Formula & Space group & System & Method & Remark & Highest Γ-point phonon frequency [cm^-1] \\
\hline
ZnHgTe$_{2}$ & R3m & -1% biaxial strain in the (0001) plane & Stillinger-Weber (force field) & without LO-TO splitting & 268 \\
MgZnSe$_{2}$ & R3m & at 4.5 GPa & GGA-PBEsol & without LO-TO splitting & 328 \\